According to DD-PBE0, interstitial O in amorphous In-Ga-Zn oxide (In:Ga:Zn = 2:1:1) (at a site where it rests at charge 0 as a peroxide ion, with O bonded to Ga at 2.01 Å, In at 2.18 Å, and O bonded to In at 2.20 Å, In at 2.21 Å, In at 2.60 Å) (remark: a learned potential made the glass; not checked against measurements, and a related check on crystals missed; a single hole may be bound too weakly; one site in one model; includes a lasting rearrangement of the glass) has an effective correlation energy U of -0.91 eV.

At the rev-vdW-DF2 level, the reaction Ru(hfac)2(CO)2* + O* → Ru(hfac)2(CO)* + CO2* on Ru(0001) (hfac: hexafluoroacetylacetonate) (remark: this method puts whole depositions too far uphill) shows a reaction energy with each species adsorbed separately of -0.24 eV.

At the r2SCAN+rVV10 level, the reaction H(surface) + HF(g) → F(surface) + H2(g) on diamond(111), with one H on each top C atom, after replacing 13.7 H per nm² by F (0.88 nm² cell) (remark: this method missed its lab check on metals) shows an integral reaction energy at this coverage, averaged from zero coverage of 0.95 eV and an average reaction energy from 9.1 per nm² to this coverage of 1.28 eV.

According to rev-vdW-DF2, the bond-breaking step that turns adsorbed HfHCl2 into adsorbed HfHCl plus chlorine adatom on Hf/N-terminated HfN(100) (remark: this method missed its lab check) has an activation energy from the adsorbed reactant of 0.72 eV.